Calculations on an interstitial C atom close to the interface between SiO2 and 4H-SiC(1-100) (1.0 Å into the amorphous SiO2 from interface 2, bonded to 1 C + 1 O at charge +2, bonded to 1 C + 1 O + 1 Si at charge -2) with TASK (remark: one site in one model; shallow levels aren't counted; includes a wider rearrangement of the stack; the defect moves or rebonds away from this site) yield a most stable defect charge state at the valence-band edge of 4H-SiC of 2 e and a stable charge state at the CBM of 4H-SiC of 0.00 e.